Simulation summary

near-interface O vacancy with 2 N substituted for 2 O beside it, for amorphous La₂O₃ on amorphous SiO₂, 1.8 Å into the amorphous La2O3 from interface 1 by r2SCAN meta-GGA (remark: one site in one model; a metastable level in HSE06; involves a charge at which two N have bonded as N2 or its anion; the defect moves or rebonds away from this site; includes a wider rearrangement of the stack; an unsure charge correction; the same calculation in HSE06 missed its lab check) -> +4/+3 CTL referenced to the VBM of amorphous La₂O₃ 1.84 eV, +3/+2 CTL referenced to the VBM of amorphous La₂O₃ 1.97 eV